LAK on r2SCAN geometries run on non-crystalline Ga-Zn oxide of metal composition Ga:Zn = 1:1, O atom (bonded to 1 Ga and 3 Zn; 2.86 Å from the defect) at an O vacancy with one H 2.5 Å away (charge -1; as H on metal; the missing O was bonded to 1 Ga and 2 Zn; the metals nearest to the vacant site are Ga at 1.6 Å, Zn at 1.7 Å, Zn at 2.2 Å, Ga at 2.9 Å and Ga at 3.3 Å) (remark: such values missed their lab check; a learned potential made the glass; metals trap two of the electrons) finished: ¹⁷O quadrupole coupling C_Q (eQV_zz/h) = -1.84 MHz